At the DFT-r2SCAN level, the 193Ir Mössbauer effect in HfTaMn$_{2}$Ir$_{2}$Al$_{2}$ in P$\bar{4}$m2 shows a Mössbauer quadrupole splitting of iridium of 0.21 mm/s, an iridium electric field gradient (V$_{zz}$) of 1.31 ×10²¹ V/m² and an EFG asymmetry parameter η at the Ir site of 0.56. At the DFT-r2SCAN level, the 197Au Mössbauer spectrum of La5Au2 in C2/c shows a Mössbauer quadrupole splitting of gold of 2.43 mm/s, a gold electric field gradient (V$_{zz}$) of 21.9 ×10²¹ V/m² and an EFG asymmetry parameter η at the Au site of 0.54. At the DFT-r2SCAN level, the 197Au Mössbauer effect in V$_{2}$Pt$_{9}$Au in P4/mmm shows a Mössbauer quadrupole splitting of gold of 0.66 mm/s, a gold electric field gradient (V$_{zz}$) of 6.19 ×10²¹ V/m² and an EFG asymmetry parameter η at the Au site of 0.00. According to r2SCAN+rVV10, the 197Au Mössbauer spectrum of YAuSnSe3 in Pnma has a Mössbauer quadrupole splitting of gold of -3.65 mm/s, a gold electric field gradient (V$_{zz}$) of -33.9 ×10²¹ V/m² and an EFG asymmetry parameter η at the Au site of 0.29. At the r2SCAN+rVV10 level, the 197Au Mössbauer spectrum of Au2UI8 in P-1 shows a Mössbauer quadrupole splitting of gold of 1.83 mm/s, a gold electric field gradient (V$_{zz}$) of 16.2 ×10²¹ V/m² and an EFG asymmetry parameter η at the Au site of 0.64. According to DFT-r2SCAN, the 193Ir Mössbauer effect in Ca$_{3}$CoIrO$_{6}$ in C2/c has a Mössbauer quadrupole splitting of iridium of 4.23 mm/s, an iridium electric field gradient (V$_{zz}$) of 25.6 ×10²¹ V/m² and an EFG asymmetry parameter η at the Ir site of 0.67. At the DFT-r2SCAN level, the 193Ir Mössbauer effect in Sc$_{4}$IrZnGa$_{2}$ in R$\bar{3}$m shows a Mössbauer quadrupole splitting of iridium of 1.23 mm/s, an iridium electric field gradient (V$_{zz}$) of 7.95 ×10²¹ V/m² and an EFG asymmetry parameter η at the Ir site of 0.00. According to DFT-r2SCAN, the 197Au Mössbauer spectrum of HfZrAu2Ge4 in P4mm has a Mössbauer quadrupole splitting of gold of 0.72 mm/s, a gold electric field gradient (V$_{zz}$) of 6.74 ×10²¹ V/m² and an EFG asymmetry parameter η at the Au site of 0.01.